DFT results

Crystal	Space group	Functional	Result
C15H20BrNO3	P2_1	HSE	theoretical energy gap 4.6 eV
Rb3CeP2Se8	P2_1/c	r²SCAN+rVV10	CBM effective mass 7.20 m_0